L12 TiPd₃, ε_biax = +1% in the (001) plane
functional: MEAM (force field)
lowest optical phonon frequency at Γ (imaginary shown as negative): 127.1 cm^-1